We ran r2SCAN on CaAl$_{4}$Si$_{2}$O$_{11}$ (Cc) and found that its distance to the convex hull is 77 meV atom⁻¹, its E$_{coh}$ is 6.36 eV per atom and its crystal density is 3.91 g/cm^3. When Rb2PuI4Cl2 (C2/m) is calculated with r²SCAN+U, the absolute value of the spin moment μ$_{S}$ at the Pu site (SOC included) is 3.85 Bohr magnetons. We ran r2SCAN on C$_{4}$H$_{2}$CdN$_{2}$O$_{2}$ (C2/c) and found that its r2SCAN E$_{g}$ w/o SOC is 2.26 eV. When C7H3BaNO4 (C2/c) is calculated with r²SCAN+rVV10, the mean atomic volume is 11 Å3/atom. When Lu$_{3}$Mg$_{2}$CrS$_{8}$ (R-3m) is calculated with r2SCAN, the DOS-weighted average of E − E$_{VBM}$ over occupied S 3p states is -2.03 eV. When Gd$_{2}$ZnGa$_{3}$ (Cm) is calculated with r2SCAN, the ΔH$_{f}$ is -0.7 eV per atom. We ran r2SCAN on Ti2CrPt2CuAl2 (P-4m2) and found that its shortest Ti–Cr bond length is 2.61 Å, its shortest Ti–Pt bond length is 2.61 Å, its shortest Cr–Al bond length is 2.64 Å, its shortest Cu–Al bond length is 2.64 Å and its shortest Pt–Al bond length is 2.64 Å. When C$_{10}$H$_{5}$F$_{3}$N$_{4}$S (P-1) is calculated with r²SCAN+rVV10, the m*$_{DOS}$ (electrons) is 5.4 mₑ, the effective density of states in the conduction band at 300 K is 3.1e+20 per cm³, the energy of the next conduction band above the lowest one is 0.18 eV, the hole effective mass is 3.8 mₑ, the m*$_{DOS}$,h is 4.6 mₑ and the N$_{V}$ (300 K) is 2.4e+20 per cm³.